| formula | symmetry | system | theory | remark | result |
|---|---|---|---|---|---|
| VSrSi2O7 | P2_1/m, no. 11 | vanadium-site Nb, 1 of 4 replaced | r2SCAN+rVV10 | doubtful: the run may have ended in a false, metastable or unconverged electronic or spin state | total magnetic moment per cell 4 μ_B |
| AuRh4Ti3 | R-3m, no. 166 | - | PET-OMAD-S (machine-learned potential) | - | volume 14.6 Å^3/atom |
| CuRuSr2O6 | R3, no. 146 | - | r²SCAN | doubtful: the cell isn't fully relaxed | net spin moment 0.40 Bohr magnetons per atom |
| IrPbNaH6(110) slab | F-43m, no. 216 | 5.2 Å thick | HSE | - | specific surface energy 0.18 J m⁻² |
| Mo3Ti3Ge2Si(10-10) slab | P-62m, no. 189 | 18.1 Å thick | r²SCAN | - | E_vac − E_F 4.22 eV |
| Al5Co4V(110) slab | P4/mmm, no. 123 | 4.0 Å thick | r2SCAN+rVV10 | - | specific surface energy 2.60 J m⁻² |
| Sn2Au5Co | Pm, no. 6 | - | HISS | - | net spin moment 0.23 Bohr magnetons per atom |
| W5Nb2Ta | I4/mmm, no. 139 | - | r²SCAN | - | density of states within about 0.4 eV of the Fermi energy 0.516 states/eV per atom |
| CuPdHf4 | P4/mmm, no. 123 | - | HSEsol | - | theoretical electronic band gap 0.00 eV |
| H4Hg2N2BrCl | Pmm2 | - | r2SCAN+D3(BJ) | - | isotropic shear modulus μ (Hill approximation) 9.52 GPa; Hill-averaged Young's modulus 26.16 GPa; alloy formation enthalpy from the Pmma parent compounds H2HgNCl and H2HgNBr 3.267 meV per atom; isotropic Poisson ratio (VRH) 0.374; polycrystalline longitudinal sound velocity 2.858 km s⁻¹; v_t (polycrystal) 1.284 km s⁻¹ |
| In2Sc3Te6 | C2/m, no. 12 | In-site Cd, 1 of 6 replaced | HSE | - | density of states within about 0.4 eV of the Fermi energy 0.179 states/eV per atom |
| Ba2Se3 | P-1, no. 2 | - | GAM | doubtful: it relaxed to a cell whose proportions differ from the given one's by over 8% | volume 36.6 Å^3/atom |
| RhScAs(001) slab | Pnma, no. 62 | 15.0 Å thick | r²SCAN | - | density of states within about 0.2 eV of the Fermi energy 0.718 states/eV per atom |
| TiCu2Rb2S4 | P4_2/mcm, no. 132 | Ti-site Sb, 1 of 4 replaced | DFT-LDA | - | theoretical energy gap between occupied and unoccupied states 0.000 eV |
| BiLaTe | P4/nmm, no. 129 | Te-site I, 1 of 8 replaced | TM | doubtful: it includes the strain energy of another functional's geometry | substitutional energy -0.60 eV |
| Zr6NO | R-3, no. 148 | - | BLYP | - | density of states within about 0.4 eV of the Fermi energy 0.747 states/eV per atom |
| Cr2Ti2CN3 | R-3m, no. 166 | - | GGA-PBEsol | - | formation energy -1.04 eV/atom |
| CuPdRbF5 | Imma, no. 74 | - | HISS | - | largest on-site spin moment 0.881 μ_B |
| Na2SO3 | P-3, no. 147 | O-site N, 1 of 18 replaced | HSE | - | cell parameter a 5.475 Å; cell parameter along the c axis 6.189 Å; average distance from the dopant site to its nearest neighbor 1.494 Å; ΔV_atom/V_atom 1.126 % |
| MgPb3S3Se | Cm | (010) surface, 10.2 Å film | r²SCAN | - | electron affinity 3.83 eV |
| Pd4PtRh(001) slab | C2/m, no. 12 | 12.6 Å thick | HSE | - | E_vac − E_F 4.87 eV |
| Bi4Ni(100) slab | P4/nbm, no. 125 | 9.7 Å thick | HSE | - | theoretical electronic band gap 0.00 eV |
| Zn3Cu2PtHf3(10-10) slab | P-62m, no. 189 | 5.9 Å thick | GGA-PBEsol | - | specific surface energy 2.32 J m⁻² |
| Zr3MoRh2 | P-3m1 | Pd substituting for Rh (site 1 of 3), 1 in 12 | r²SCAN | - | cell parameter a 4.662 Å; cell parameter along the c axis 11.39 Å; mean distance between the dopant and its 8 nearest neighbours 2.872 Å; ΔV_atom/V_atom 0.290 % |
| Rh2Ca2Sb | C2/c, no. 15 | - | HSE | - | theoretical electronic band gap 0.00 eV |
| IrTe5 | C2/m | (010) surface, 6.1 Å film | r²SCAN | - | E_vac − E_F 4.89 eV |
| Al3Ga2RuSc3(10-10) slab | P-62m, no. 189 | 11.4 Å thick | HSE | - | theoretical electronic band gap 0.00 eV |
| reznitskyite (VMgCaO4F) | - | Ca-site Sr, 1 of 4 replaced | HSE | - | cell parameter a 6.816 Å; b 9.028 Å; cell parameter along the c axis 7.183 Å; mean distance between the dopant and its 7 nearest neighbours 2.564 Å; ΔV_atom/V_atom 1.651 % |
| PtSnZrSe4S2 | Cm, no. 8 | - | r2SCAN+rVV10 | - | formation energy -0.84 eV/atom |
| Sc7NiI12 | R-3 | - | BLYP | - | largest on-site spin moment 0.582 μ_B |
| CuHfSi2(100) slab | P4/nmm, no. 129 | 7.3 Å thick | r²SCAN | - | density of states within about 0.2 eV of the Fermi energy 0.503 states/eV per atom |
| 1T-HfTe2 | - | - | optB88-vdW | - | density of states within about 0.4 eV of the Fermi energy 0.252 states/eV per atom |